{"compound": "MoOCl4 adsorbed on the Si-terminated Mo3Si(110) surface", "method": "r2SCAN+rVV10//rev-vdW-DF2", "remark": "the same calculation in rev-vdW-DF2 missed its lab check", "adsorption energy (negative if bound) [eV]": -3.67, "formation energy (against Mo(s), HCl(g), H2O(g) and H2(g)) [eV]": -4.36}
{"compound": "TiCl4 adsorbed on hydroxylated anatase TiO2(001), with 4.7 terminal OH per nm²", "system": "coverage 0.78 per nm², intact", "method": "RPA+rSE@PBEsol//r2SCAN+rVV10", "remark": "not checked against measurements; the real surface's reconstruction is left out; a bond of the surface opens", "adsorption energy (negative if bound) [eV]": -1.80}
{"compound": "RhCl(CO)2* on Si-precovered Rh(111), 9.9 Si nm⁻²", "system": "A = 1.01 nm²", "method": "rev-vdW-DF2", "remark": "this method missed its lab check on clean surfaces; a pose with a barely broken bond is lower; an adsorbed state may be short-lived; it may split as it lands", "adsorption energy (negative if bound) [eV]": -3.01, "change in adsorption energy from the clean surface (positive if weaker) [eV]": 0.56}
{"compound": "CH3NCO adsorbed on Ru(10-11)", "method": "optB88-vdW//rev-vdW-DF2", "remark": "the same calculation in rev-vdW-DF2 missed its lab check", "adsorption energy (negative if bound) [eV]": -2.14, "formation energy (against CH4(g), NH3(g), H2O(g) and H2(g)) [eV]": 1.44}
{"compound": "CF2 adsorbed on fluorinated monoclinic HfO2(001) with 7.6 bridging F per nm²", "system": "associative (non-dissociative) adsorption at 0.95 nm⁻²", "method": "RPBE-D3//r2SCAN+rVV10", "remark": "not checked against measurements; one of several forms of this termination; the surface is metastable, as it has a lower form; at best metastable, as a reacted form is lower in r2SCAN+rVV10", "adsorption energy (negative if bound) [eV]": -0.74}
{"compound": "CH3CCH adsorbed on Mo(321)", "method": "optB88-vdW//rev-vdW-DF2", "remark": "the same calculation in rev-vdW-DF2 missed its lab check", "adsorption energy (negative if bound) [eV]": -3.59, "formation energy (against CH4(g) and H2(g)) [eV]": 1.18}
{"compound": "H2* on Ir(211)", "method": "RPBE//rev-vdW-DF2", "remark": "the same calculation in rev-vdW-DF2 missed its lab check; some starts fell apart, so it may be short-lived", "adsorption energy (negative if bound) [eV]": 0.02}
{"compound": "CH3CCH adsorbed on the Si-terminated NbSi2(10-12) surface", "method": "rev-vdW-DF2", "remark": "this method missed its lab check", "adsorption energy (negative if bound) [eV]": -2.55, "formation energy (against CH4(g) and H2(g)) [eV]": 2.28}
{"compound": "chlorine adatom on the (110) face of CoAl with both aluminum and cobalt in the terminating layer", "method": "r2SCAN+rVV10//rev-vdW-DF2", "remark": "the same calculation in rev-vdW-DF2 missed its lab check; the slab's lower magnetic state isn't used", "adsorption energy (negative if bound) [eV]": -3.99, "formation energy (against HCl(g) and H2(g)) [eV]": -1.72}
{"compound": "SiH3Cl/NiSi(010), clean surface, Pnma setting (b shortest)", "system": "associative (non-dissociative) adsorption at 0.89 nm⁻²", "method": "rev-vdW-DF2", "remark": "not checked against measurements; may include a relaxation of the slab itself; partly dissociated, with a bond stretched by over 18%; the thin slab distorts; the surface is metastable, as it has a lower form; at best metastable, as a reacted form is lower in r2SCAN+rVV10", "adsorption energy (negative if bound) [eV]": -1.00}
{"compound": "CH2NH* on Ni(111)", "method": "r2SCAN+rVV10//rev-vdW-DF2", "remark": "the same calculation in rev-vdW-DF2 missed its lab check", "adsorption energy (negative if bound) [eV]": -1.62, "formation energy (against CH4(g), NH3(g) and H2(g)) [eV]": 1.07}
{"compound": "NH3/a-SiO2 (2.1 OSiMe3 nm⁻², 2.1 OH nm⁻²)", "system": "associative (non-dissociative) adsorption at 0.69 nm⁻²", "method": "RPA+rSE@PBEsol//r2SCAN+rVV10", "remark": "not checked against measurements; distant slab atoms move, so it may depend on the cell's size; one small patch, and a learned potential made the glass; the surface is metastable, as it has a lower form", "adsorption energy (negative if bound) [eV]": -0.64}
{"compound": "CH4 adsorbed on β-Si3N4(0001) with 6.0 NH2 and 6.0 NH per nm²", "system": "coverage 0.67 per nm², intact", "method": "ωB97M-V//r2SCAN+rVV10", "remark": "not checked against measurements", "adsorption energy (negative if bound) [eV]": -0.15}
{"compound": "OH at the mono-H-terminated Si(111) surface, one H per topmost Si", "system": "associative (non-dissociative) adsorption at 0.87 nm⁻²", "method": "RPBE-D3//r2SCAN+rVV10", "remark": "not checked against measurements; a bond of the surface opens", "adsorption energy (negative if bound) [eV]": -2.01}
{"compound": "dicobalt hexacarbonyl tert-butylacetylene adsorbed on Si0.5Ge0.5(100)-(2×1), with one H on each dimer atom", "system": "associative (non-dissociative) adsorption at 0.41 nm⁻²", "method": "r2SCAN+rVV10", "remark": "not checked against measurements; one random arrangement of the alloy", "adsorption energy (negative if bound) [eV]": -0.62}
{"compound": "SiCl2I2 adsorbed on Si-terminated C54-TiSi2(111)", "method": "r2SCAN+rVV10//rev-vdW-DF2", "remark": "the same calculation in rev-vdW-DF2 missed its lab check", "adsorption energy (negative if bound) [eV]": -0.58, "formation energy (against HCl(g), SiH4(g), HI(g) and H2(g)) [eV]": -3.57}
{"compound": "HCOOH adsorbed on TiN(111), with a full layer of O in the places of the next N, and H on one O in three", "system": "coverage 1.08 per nm², intact", "method": "r2SCAN+rVV10", "remark": "not checked against measurements; an idealized termination", "adsorption energy (negative if bound) [eV]": -0.94}
{"compound": "Ni(iPr-amd)2 adsorbed on Si-terminated NiSi2(111)", "system": "iPr-amd: N,N'-diisopropylacetamidinate", "method": "optB88-vdW//rev-vdW-DF2", "remark": "the same calculation in rev-vdW-DF2 missed its lab check", "adsorption energy (negative if bound) [eV]": -3.40, "formation energy (against Ni(s), CH4(g), NH3(g) and H2(g)) [eV]": 11.28}
{"compound": "Ti(N(CH3)2)2Cl2 adsorbed on Al-terminated γ-TiAl(110)", "method": "r2SCAN+rVV10//rev-vdW-DF2", "remark": "the same calculation in rev-vdW-DF2 missed its lab check; the slab's lower magnetic state isn't used", "adsorption energy (negative if bound) [eV]": -2.51, "formation energy (against Ti(s), CH4(g), NH3(g), HCl(g) and H2(g)) [eV]": -2.19}
{"compound": "AlH2(CH3O) adsorbed on the Al-terminated Al3Ta(110) surface", "method": "RPBE//rev-vdW-DF2", "remark": "the same calculation in rev-vdW-DF2 missed its lab check", "adsorption energy (negative if bound) [eV]": -1.84, "formation energy (against Al(s), CH4(g), H2O(g) and H2(g)) [eV]": -0.40}
{"compound": "Al(dmap)Cl2 adsorbed on Al-terminated θ-CuAl2(001)", "system": "dmap: 1-dimethylamino-2-propoxide", "method": "optB88-vdW//rev-vdW-DF2", "remark": "the same calculation in rev-vdW-DF2 missed its lab check", "adsorption energy (negative if bound) [eV]": -1.97, "formation energy (against Al(s), CH4(g), H2O(g), NH3(g), HCl(g) and H2(g)) [eV]": -1.84}
{"compound": "Si2H6 adsorbed on OH-terminated 4H-SiC(0001), with one OH on each top Si atom", "system": "associative (non-dissociative) adsorption at 1.02 nm⁻²", "method": "RPBE-D3//r2SCAN+rVV10", "remark": "not checked against measurements; an idealized termination", "adsorption energy (negative if bound) [eV]": -0.27}
{"compound": "acetylacetone (enol) adsorbed on hydroxylated α-Al2O3(0001), with 15.3 bridging OH per nm²", "system": "coverage 0.73 per nm², intact", "method": "RPBE-D3//r2SCAN+rVV10", "remark": "not checked against measurements", "adsorption energy (negative if bound) [eV]": -0.82}
{"compound": "HfCl3 adsorbed on Hf/N-terminated HfN(100)", "method": "rev-vdW-DF2", "remark": "this method missed its lab check", "adsorption energy (negative if bound) [eV]": -4.05, "formation energy (against Hf(s), HCl(g) and H2(g)) [eV]": -6.61}